Calculated properties

When wurtzite GaN alloyed with Lu at 33.3% of the cation sites ((0001)-oriented film at -1% biaxial strain, single Ga₃₂Lu₁₆N₄₈ special quasirandom structure, lowest unconstrained polarization-switching path found for 48 formula units) is calculated with GGA-PBEsol (remark: not checked against measurements), the ferroelectric switching barrier is 74.7 meV per formula unit.

When wurtzite AlN with Zn on 8.33% of the cation sites and Hf on 8.33% of the cation sites ((0001) film at +1% biaxial strain, one quasi-random Al40Zn4Hf4N48 cell, uniform polarization reversal through the layered hexagonal structure) is calculated with r²SCAN (remark: not checked against measurements), the ferroelectric switching barrier is 297.5 meV per formula unit, the energy of the switched state relative to the initial state, with the dopant sites unchanged is 1.0 meV per formula unit and the c-axis spontaneous polarization, half the polarization change on switching is 120.4 μC cm⁻².

When wurtzite Al0.67Sc0.33N with Y on 16.7% of the cation sites ((0001) film at -1% biaxial strain, one quasi-random Al24Sc16Y8N48 cell, lowest unconstrained path found for polarization reversal in 48 formula units) is calculated with HSE06 on r²SCAN+rVV10 geometries (remark: not checked against measurements), the ferroelectric switching barrier is 47.9 meV per formula unit.

When Mg- and W-codoped o-ZrO₂ (Pca2₁), Mg at 6.25% and W at 6.25% of the cation sublattice (no applied stress, one quasirandom Zr₂₈Mg₂W₂O₆₄ supercell, single-domain homogeneous reversal by way of the T phase (P4_2/nmc)) is calculated with r²SCAN (remark: not checked against measurements), the ferroelectric switching barrier is 29.6 meV per formula unit, the energy of the switched state relative to the initial state, with the dopant sites unchanged is -1.8 meV per formula unit and the c-axis spontaneous polarization, half the polarization change on switching is 49.8 μC cm⁻².

We ran r²SCAN+rVV10 on ZrO₂:Nd (Pca2₁, 6.25% cation-site substitution, 1.56% of O sites vacant for charge balance) (film orientation (111), biaxial strain +2%, one Zr₃₀Nd₂O₆₃ SQS, switching path: uniform, via tetragonal) (remark: not checked against measurements; probably an upper bound; the tetragonal structure is distorted) and found that its ferroelectric switching barrier is 27.8 meV per formula unit.

We ran r²SCAN on the polar Pca2₁ phase of Hf₀.₅Zr₀.₅O₂ with 12.5 cat.% Ce ((001)-oriented film at +2% biaxial strain, single Hf₁₄Zr₁₄Ce₄O₆₄ special quasirandom structure, lowest unconstrained polarization-switching path found for 32 formula units) (remark: not checked against measurements; the path passes a structure below both polar states) and found that its ferroelectric switching barrier is 6.5 meV per formula unit.

We ran HSE06 on r²SCAN+rVV10 geometries on the polar Pca2₁ phase of ZrO₂ with 12.5 cat.% Ti (uniform cation-plane-crossing switching path through Pbcm (oxygen crosses), (001) film, ε_biax = +2%, one quasirandom Zr₂₈Ti₄O₆₄ cell) (remark: not checked against measurements) and found that its ferroelectric switching barrier is 192.1 meV per formula unit.

We ran LDA on Ba- and Ta-codoped o-HfO₂ (Pca2₁), Ba at 3.12% and Ta at 6.25% of the cation sublattice (cell relaxed to zero stress, single Hf₂₉Ta₂BaO₆₄ SQS, all units switched together through Pbcm, oxygen penetrating the cation planes) (remark: not checked against measurements) and found that its ferroelectric switching barrier is 144.0 meV per formula unit, its energy of the switched state relative to the initial state, with the dopant sites unchanged is 0.2 meV per formula unit and its c-axis spontaneous polarization, half the polarization change on switching is 66.7 μC cm⁻².